Calculated properties

The band of the symmetric C-H stretch of CH3 bonded to C (one mode per cell) at the reacting site after the step O-MoCl4* + BEt3 → O-MoEtCl3* + BEt2Cl (earlier: MoCl5 binds at O-H and loses Cl as HCl) on hydroxylated (101) face of α-cristobalite SiO2 with 4.9 OH nm⁻² present as single silanols (1.6 nm² cell) was studied in DFT-PBEsol (remark: not checked against measurements; the product may have lower forms), where its absolute IR intensity A per cell (E-field perpendicular to the surface) equals 0.3 km/mol.